TiScN<sub>2</sub> (space group R-3m, no. 166), (10-14) slab | GGA-PBE | PBE E<sub>a</sub> for dissociative adsorption of H<sub>2</sub>(g): 0.63 eV | E<sub>a</sub> for H<sub>2</sub>* dissociation (PBE): 0.71 eV | E<sub>TS</sub> (H<sub>2</sub> dissociation, PBE): 0.63 eV | PBE E<sub>ads</sub> of molecular H<sub>2</sub>: -0.08 eV | E<sub>ads</sub>(dissociated H<sub>2</sub>, adjacent fragments, PBE): 0.60 eV
TaGeSb (space group P4/nmm, no. 129), (001) slab | GGA-PBE | PBE E<sub>a</sub> for dissociative adsorption of H<sub>2</sub>(g): 1.19 eV | E<sub>TS</sub> (H<sub>2</sub> dissociation, PBE): 1.19 eV | E<sub>ads</sub>(dissociated H<sub>2</sub>, adjacent fragments, PBE): 0.47 eV
Ti2WC3 (space group C2/m), (131) surface | GGA-PBE | PBE E<sub>a</sub> for dissociative adsorption of H<sub>2</sub>(g): 0.60 eV | E<sub>a</sub> for H<sub>2</sub>* dissociation (PBE): 0.71 eV | E<sub>TS</sub> (H<sub>2</sub> dissociation, PBE): 0.60 eV | PBE E<sub>ads</sub> of molecular H<sub>2</sub>: -0.12 eV | E<sub>ads</sub>(dissociated H<sub>2</sub>, adjacent fragments, PBE): 0.58 eV